At the r2SCAN+rVV10 level, C7H6Cl4N2O2 (Cc) shows a splitting of the top two valence bands of 0.00 eV.

At the r²SCAN level, UPa3Cs2O12 (R-3m, #166) shows a per-atom electron population of the occupied Cs(5p) states of 6.0, an EF-referenced center of mass of the occupied Cs 5p partial DOS of -6.79 eV, a per-atom electron population of the occupied Pa(6d) states of 1.6, an EF-referenced center of mass of the occupied Pa 6d partial DOS of -2.74 eV, a per-atom electron population of the occupied Pa(5f) states of 1.5 and an EF-referenced center of mass of the occupied Pa 5f partial DOS of -1.51 eV.

At the r²SCAN level, La5RuZn2 (Pbam) shows an interband contribution to ε2 at 3 eV of 11 and an interband contribution to ε2 at 5 eV of 5.8.

According to r2SCAN+rVV10, ZrOF2 (Pca21, #29) has a cell volume per atom of 12.2 Å3/atom.

At the HSE06 level, FeCdLi2F6 (P1, #1) shows a calculated Eg of 2.63 eV.

According to r²SCAN, AlIn2Ag4Sr (R-3m, #166) has a per-atom electron population of the occupied Al(3p) states of 2.4 and an EF-referenced center of mass of the occupied Al 3p partial DOS of -3.84 eV.

At the r²SCAN level, Sn2ZnMg3 (Ibam, #72) shows a colour parameter L* of 86, a color coordinate a* of -4, a CIELAB b* (+ yellow, − blue) of -3 and a colour coordinate C* (CIELAB) of 5.

At the HSE06 level, Cu2Sr3O6 (I4/mmm, #139) shows a calculated Eg of 0.74 eV.

According to r2SCAN+U+rVV10, NiBr3 (R-3, #148) has a nickel 3d density of states at the Fermi energy per eV per nickel atom of 0.37 and a bromine 4p density of states at the Fermi energy per eV per bromine atom of 1.11.

According to r2SCAN+rVV10, SrCuSbSe3 (P21/m) has a per-atom electron population of the occupied Cu(3d) states of 9.8, a mean energy of the filled copper 3d states measured from the valence band edge of -2.03 eV, a per-atom electron population of the occupied Sb(5s) states of 2.0, a mean energy of the filled antimony 5s states measured from the valence band edge of -8.67 eV, a per-atom electron population of the occupied Sb(5p) states of 2.3 and a per-atom electron population of the occupied Se(4p) states of 4.9.

According to r²SCAN, Sn2NiMg8 (Immm, #71) has a formation energy per atom of -0.10 eV/atom.

At the r2SCAN+U level, MoPaFeO6 (P-31c, #163) shows a cell volume per atom of 12.2 Å3/atom.

At the r2SCAN+rVV10 level, Y3CeK4Se8 (R-3m, #166) shows a net spin moment of 0.06 μB/atom.

At the r2SCAN+rVV10 level, Na2LaCeSe4 (P2/m) shows a cell volume per atom of 27.7 Å3/atom.

At the r²SCAN level, PrSF (P4/nmm, #129) shows an effective mass of conduction electrons within the a–b plane of 0.31 mₑ and an electron effective mass along c of 0.93 mₑ.

At the HSE06 level, CrCuLiF6 (C2/c, #15) shows a calculated Eg of 3.80 eV.

According to r2SCAN + spin-orbit coupling, Ga2BiS4 (P4/nnc, #126) has a valence-band spin splitting of 0.00 meV, a valence-band spin-splitting constant of 0.00 eV Å, a conduction-electron spin splitting of 0.00 meV and a spin-splitting coefficient αCB of 0.00 eV Å.

According to r2SCAN+U, MnMg2K3F9 (P-3m1, #164) has a CBM effective mass of 0.54 mₑ.

At the r²SCAN level, MnIr5Al6 (Cmmm) shows a net spin moment of 0.00 μB/atom.

According to r²SCAN, Bi2NbTi5 (P-4m2, #115) has a stiffness coefficient c11 of 229 GPa, a stiffness coefficient c12 of 51.2 GPa, a stiffness coefficient c13 of 62.8 GPa, a stiffness coefficient c33 of 228 GPa, a stiffness coefficient c44 of 36.8 GPa and a stiffness coefficient c66 of 34.6 GPa.

At the r²SCAN level, Co6NiAs4 (P-6m2) shows a stiffness coefficient c11 of 278 GPa, a stiffness coefficient c12 of 126 GPa, a stiffness coefficient c13 of 116 GPa, a stiffness coefficient c33 of 211 GPa and a stiffness coefficient c44 of 62.3 GPa.

According to r²SCAN, Au2ScLa3 (Ibam, #72) has a plasma frequency of 2.68 eV, a vF,rms of 2.87 ×10⁵ m/s, a product of resistivity and mean free path of 20.6 ×10⁻¹⁶ Ω m², a min. plasma freq. of 2.26 eV, a ħω_p (max) of 2.96 eV and an electrical resistivity times electron mean free path (ρ·λ) for transport along the best axis of 17.7 ×10⁻¹⁶ Ω m².

At the r2SCAN+U level, Co2OF3 (Imma, #74) shows a saturation magnetic polarisation Js of 0.18 T.

At the r²SCAN level, PtCoY2Si4 (Amm2, #38) shows a density of states at the Fermi energy of 0.41 per eV per atom.